Computed values

| crystal | symmetry | case | theory | remark | result |
|---|---|---|---|---|---|
| monoclinic WNbGe2Si2 | Cm | - | PBE | - | density of states within about 0.2 eV of the Fermi level 0.272 states/eV per atom |
| orthorhombic VTiSi4 (010) surface | Amm2 | slab thickness = 8.7 Å | PBE | - | density of states within about 0.2 eV of the Fermi level 0.590 states/eV per atom |
| BaAu2 | P6/mmm | - | PBE | doubtful | density of states within about 0.2 eV of the Fermi level 0.312 states/eV per atom |
| trigonal MoYSe3 | P3m1 | 2D slab, 1L nanosheet | PBE+rVV10L | - | density of states within about 0.2 eV of the Fermi level 0.456 states/eV per atom; spin polarisation near the Fermi level 11.92 %; largest spin moment on one atom 1.039 μB |
| NbSiAs | - | (100) film, about 10 Å thick, with Sn for the outermost As | LDA | - | density of states within about 0.2 eV of the Fermi level 0.506 states/eV per atom |
| monoclinic SnZrSe4 | C2/m | 2D slab, 2-layer slab | PBE+D3(BJ) | - | density of states within about 0.2 eV of the Fermi level 0.228 states/eV per atom |
| orthorhombic W2Al (001) surface | Fmmm | slab thickness = 6.5 Å | BLYP | - | density of states within about 0.2 eV of the Fermi level 1.228 states/eV per atom |
| C54 TiSi2 | Fddd | (100) surface, 8.4 Å film | PBE | - | density of states within about 0.2 eV of the Fermi level 0.643 states/eV per atom |
| L10 FeNi (110) surface | - | slab thickness = 8.9 Å | PBE | - | density of states within about 0.2 eV of the Fermi level 0.884 states/eV per atom; spin polarisation near the Fermi level -66.85 %; largest spin moment on one atom 2.948 μB |
| orthorhombic WNb (100) surface | Cmmm | slab thickness = 9.7 Å | PBE | - | density of states within about 0.2 eV of the Fermi level 1.291 states/eV per atom |
| B2 FeCo (110) surface | - | slab thickness = 9.9 Å | LDA | - | density of states within about 0.2 eV of the Fermi level 0.710 states/eV per atom; spin polarisation near the Fermi level -58.30 %; largest spin moment on one atom 2.796 μB |
| NbWSi4 | C2/m | (100) surface, 12.0 Å film | PBE | - | density of states within about 0.2 eV of the Fermi level 0.496 states/eV per atom |